Simulation summary

| crystal | symmetry | functional | remark | result |
|---|---|---|---|---|
| KAs$_2$F$_7$ | P2$_1$/c | r2SCAN | - | non-SOC r2SCAN band gap 5.40 eV |
| NdFeSi2 | Cmcm | r2SCAN | With all its spins parallel, the crystal lies 4.0 meV per spin above this order in r2SCAN, which is far less than in the model. So its spins don't follow the model, and none of these values can be relied on | Curie–Weiss temperature excluding 4f moments -479 K |
| V$_2$WSe$_4$S$_2$ | P3m1 | r²SCAN+rVV10 | - | total magnetic moment per atom 0.00 μB per atom |
| Na2MoF8 | P1 | r2SCAN | - | distance between the nearest molybdenum and fluorine atoms 1.88 angstrom; distance between the nearest sodium and fluorine atoms 2.21 angstrom |